Calculated properties

Within r2SCAN + harmonic transition-state theory, a near-interface Ga dangling bond with three N back-bonds at Al₂O₃/Al₀.₂₅Ga₀.₇₅N(0001) (0.9 Å into the Al0.25Ga0.75N from interface 1, the Ga face, (0001), of Al0.25Ga0.75N against Al2O3, total charge 0, reaction: Ga-H → bare Ga + H on a nearby anion) (remark: one path at one site in one model; only H's modes are counted; no tunnelling; not checked against measurements) is found to have a deuterium kinetic isotope effect (kH/kD) on the forward rate constant at 125 °C of 1.7, a deuterium kinetic isotope effect (kH/kD) on the forward rate constant at 400 °C of 1.6, a kinetic isotope effect on the reverse rate constant, kH/kD, at 125 °C of 3.3 and a kinetic isotope effect on the reverse rate constant, kH/kD, at 400 °C of 2.2.